formula, symmetry, system, functional, remark, result
Sr₂PtNiO₆, R3̄, "-1.5% biaxial strain in the (11-20) plane, other dimensions held", PBEsol, -, energy difference ΔE with respect to the unstrained lattice 6.341 meV atom⁻¹; half-trace of the in-plane stress tensor (compression negative) -5.736 GPa; mean density of states in a window of roughly ±0.2 eV centred on E_F 0.564 states/eV per atom
Sn3Si2, R3m, -0.8% uniaxial strain along [11-20], r2SCAN, -, energy difference ΔE with respect to the unstrained lattice 0.311 meV atom⁻¹; longitudinal stress in uniaxial tension (+) or compression (−) -0.590 GPa
VGaF₃, Pm3̄m, +2% biaxial strain in the (001) plane, SevenNet-0 (machine-learned potential), -, energy difference ΔE with respect to the unstrained lattice 4.147 meV atom⁻¹; half-trace of the in-plane stress tensor (compression negative) 2.276 GPa
ordered In₀.₇₅Ga₀.₂₅As₀.₅Sb₀.₅, Fmm2, "+1.5% biaxial strain in the (001) plane, other dimensions held", PBEsol, -, energy difference ΔE with respect to the unstrained lattice 3.892 meV atom⁻¹; half-trace of the in-plane stress tensor (compression negative) 1.615 GPa
ordered La₂PtPdAs₁.₅P₀.₅, C2, -2% biaxial strain in the (001) plane, MACE-MPA-0 (machine-learned potential), -, energy difference ΔE with respect to the unstrained lattice 12.75 meV atom⁻¹; half-trace of the in-plane stress tensor (compression negative) -4.722 GPa
Ba₃ZrTi₂O₉, Amm2, -0.5% biaxial strain in the (001) plane, rigid-ion Morse (force field), doubtful, energy difference ΔE with respect to the unstrained lattice 0.753 meV atom⁻¹; half-trace of the in-plane stress tensor (compression negative) -1.787 GPa
Co3Ni4, R3, +4.5% shear strain between [1-100] and [0001], MEAM (force field), -, energy difference ΔE with respect to the unstrained lattice 5.658 meV atom⁻¹; shear stress 3.694 GPa
Ce2Pt4ZnSn3, P-4m2, "-2.25% biaxial strain in the (110) plane, other dimensions held", PET-OMat-S (machine-learned potential), -, energy difference ΔE with respect to the unstrained lattice 15.62 meV atom⁻¹; half-trace of the in-plane stress tensor (compression negative) -5.315 GPa
MgMnO₂, P2₁/m, +0.75% shear strain between [100] and [010], PET-OMat-S (machine-learned potential), -, energy difference ΔE with respect to the unstrained lattice 0.129 meV atom⁻¹; shear stress 0.538 GPa
CaPS3, R-3, +3% uniaxial strain along [1-100], PET-OMat-S+D3(BJ) (machine-learned potential), -, energy difference ΔE with respect to the unstrained lattice 3.412 meV atom⁻¹; longitudinal stress in uniaxial tension (+) or compression (−) 1.614 GPa
Hf₄ZnGaN₂, P6̄m2, +1% uniaxial strain along [11-20], PET-OMAD-S (machine-learned potential), -, energy difference ΔE with respect to the unstrained lattice 0.955 meV atom⁻¹; longitudinal stress in uniaxial tension (+) or compression (−) 1.960 GPa
ordered In₀.₇₅Al₀.₂₅P₀.₅Sb₀.₅, P3m1, -1% biaxial strain in the (10-10) plane, PBEsol, -, energy difference ΔE with respect to the unstrained lattice 1.715 meV atom⁻¹; half-trace of the in-plane stress tensor (compression negative) -1.009 GPa
B-Ta₂O₅, C2/c, +1.5% uniaxial strain along [100], PBEsol, -, energy difference ΔE with respect to the unstrained lattice 1.895 meV atom⁻¹; longitudinal stress in uniaxial tension (+) or compression (−) 3.732 GPa
Zr₂Co₂Ni, Immm, "+1.6% biaxial strain in the (001) plane, other dimensions held", MACE-MPA-0 (machine-learned potential), -, energy difference ΔE with respect to the unstrained lattice 8.666 meV atom⁻¹; half-trace of the in-plane stress tensor (compression negative) 5.433 GPa
CdI2-type TiTe₂, -, "-3% biaxial strain in the (11-20) plane, other dimensions held", r2SCAN+D3(BJ), doubtful, energy difference ΔE with respect to the unstrained lattice 13.32 meV atom⁻¹
GaNbO₄, C2/m, "+1.5% uniaxial strain along [100], other dimensions held", r2SCAN, -, energy difference ΔE with respect to the unstrained lattice 2.203 meV atom⁻¹; longitudinal stress in uniaxial tension (+) or compression (−) 3.888 GPa
Ba2SrAl2SnO9, P-3m1, +1.5% biaxial strain in the (0001) plane, PET-OMat-S (machine-learned potential), -, energy difference ΔE with respect to the unstrained lattice 5.023 meV atom⁻¹; half-trace of the in-plane stress tensor (compression negative) 4.105 GPa
PbCd₂ZnSe₄, Cm, +1.6% biaxial strain in the (010) plane, r2SCAN, -, energy difference ΔE with respect to the unstrained lattice 2.938 meV atom⁻¹; half-trace of the in-plane stress tensor (compression negative) 1.094 GPa
ordered HgS₀.₆Se₀.₄, Cm, +2.4% uniaxial strain along [010], PBEsol, -, energy difference ΔE with respect to the unstrained lattice 1.982 meV atom⁻¹; longitudinal stress in uniaxial tension (+) or compression (−) 1.031 GPa
InBi, P4/nmm, +4.5% biaxial strain in the (100) plane, MACE-MPA-0 (machine-learned potential), -, energy difference ΔE with respect to the unstrained lattice 10.42 meV atom⁻¹; half-trace of the in-plane stress tensor (compression negative) 1.129 GPa
CaCu₆As₂, P4/mmm, +3.38% shear strain between [110] and [001], r2SCAN, "doubtful: the k-mesh, or the interpolation on it, may be too coarse", energy difference ΔE with respect to the unstrained lattice 0.400 meV atom⁻¹; shear stress 0.445 GPa
FeCo₂Ni₂, R3m, -1.5% biaxial strain in the (0001) plane, MEAM (force field), -, energy difference ΔE with respect to the unstrained lattice 5.993 meV atom⁻¹; half-trace of the in-plane stress tensor (compression negative) -5.933 GPa
Co2WSi3, P-4m2, +1.6% biaxial strain in the (001) plane, SOGGA, -, energy difference ΔE with respect to the unstrained lattice 7.994 meV atom⁻¹; half-trace of the in-plane stress tensor (compression negative) 5.996 GPa
α-PbO2-type GeO₂, -, -2% biaxial strain in the (010) plane, rigid-ion Morse (force field), -, energy difference ΔE with respect to the unstrained lattice 13.42 meV atom⁻¹; half-trace of the in-plane stress tensor (compression negative) -11.75 GPa
delafossite AgAlO₂, R3̄m, +1.5% uniaxial strain along [11-20], SevenNet-l3i5 (machine-learned potential), -, energy difference ΔE with respect to the unstrained lattice 1.861 meV atom⁻¹; longitudinal stress in uniaxial tension (+) or compression (−) 3.433 GPa
Cu₈Ga, I4/mmm, +2% uniaxial strain along [001], PET-OMat-S (machine-learned potential), -, energy difference ΔE with respect to the unstrained lattice 1.082 meV atom⁻¹; longitudinal stress in uniaxial tension (+) or compression (−) 1.469 GPa
CuInTe2, I-42d, -1.5% uniaxial strain along [001], r2SCAN, -, energy difference ΔE with respect to the unstrained lattice 0.818 meV atom⁻¹; longitudinal stress in uniaxial tension (+) or compression (−) -0.557 GPa
Sc₂PdSi₂, C2/m, -1.2% uniaxial strain along [001], PET-OMAD-S (machine-learned potential), -, energy difference ΔE with respect to the unstrained lattice 1.022 meV atom⁻¹; longitudinal stress in uniaxial tension (+) or compression (−) -1.656 GPa
Ta₂Co, I4/mcm, -0.8% uniaxial strain along [001], PET-OMAD-S (machine-learned potential), -, energy difference ΔE with respect to the unstrained lattice 0.663 meV atom⁻¹; longitudinal stress in uniaxial tension (+) or compression (−) -1.783 GPa
Ti2MoWAg6Al6, Fmmm, "+2.4% uniaxial strain along [010], other dimensions held", PET-OMAD-S (machine-learned potential), -, energy difference ΔE with respect to the unstrained lattice 4.683 meV atom⁻¹; longitudinal stress in uniaxial tension (+) or compression (−) 3.942 GPa
Bi₂S₃, Pccn, +2.4% biaxial strain in the (001) plane, r2SCAN, -, energy difference ΔE with respect to the unstrained lattice 3.807 meV atom⁻¹; half-trace of the in-plane stress tensor (compression negative) 0.847 GPa
ScF₃, Pm3̄m, "-3% uniaxial strain along [110], other dimensions held", LDA, -, energy difference ΔE with respect to the unstrained lattice 8.911 meV atom⁻¹; longitudinal stress in uniaxial tension (+) or compression (−) -5.399 GPa